At the DFT-PBEsol level, a perovskite SrTiO3 supercell of 4 formula units with 1 Ti replaced by Al and 1 H added interstitially (most favorable arrangement found, cell and ions relaxed, space group P1, pseudo-cubic axes with a ≤ b ≤ c, monodomain fixed-strain response at 0 K) (remark: the same calculation in r2SCAN+rVV10 missed its lab check; the cell is polar, so this may be a frozen ferroelectric's response; omits the quantum motion that keeps real SrTiO3 non-polar) shows an avg. static dielectric constant κ of 98.8, a total (electronic + ionic) dielectric constant along a of 48.0, a zero-frequency dielectric constant for E ∥ b of 183 and a static dielectric constant along c of 65.0.